With ωB97M-V//r2SCAN+rVV10, we obtain for SiHCl3 on hydroxyl-covered wurtzite ZnO(0001), bridging OH density 5.6 nm⁻² (coverage 0.92 per nm², reacted: split into SiHCl2 (on O) and Cl (on Zn), 1 Si-Cl bond opened) (remark: not checked against measurements; the slab has an unscreened polarization field; other products may be lower) an adsorption energy with surface reaction, referenced to the gas-phase molecule (exothermic negative) of -3.31 eV.

With rev-vdW-DF2//r2SCAN+rVV10, we obtain for AlEt3 adsorbed on bare β-Si3N4(0001) (coverage 0.67 per nm², reacted: split into Al (on N) and 3 × C2H5 (on Si), 3 Al-C bonds opened) (remark: not checked against measurements; counts from the monomer, though the vapour can be largely dimers; the surface is metastable, as it has a lower form; other products may be lower) an adsorption energy with surface reaction, referenced to the gas-phase molecule (exothermic negative) of -7.77 eV.

Calculations on hexafluoroacetylacetone (enol) adsorbed on bare monoclinic HfO2(001) (coverage 0.95 per nm², reacted: split into C5HO2F6 (on Hf and O) and H (on O), 1 O-H bond opened) with r2SCAN+rVV10 (remark: not checked against measurements; the surface is metastable, as it has a lower form; other products may be lower) yield an adsorption energy with surface reaction, referenced to the gas-phase molecule (exothermic negative) of -4.32 eV.

With rev-vdW-DF2//r2SCAN+rVV10, we obtain for tBuOH adsorbed on bare monoclinic ZrO2(-111) (coverage 0.75 per nm², reacted: split into C4H9O (on Zr) and H (on O), 1 O-H bond opened) (remark: other products may be lower) an adsorption energy with surface reaction, referenced to the gas-phase molecule (exothermic negative) of -1.43 eV.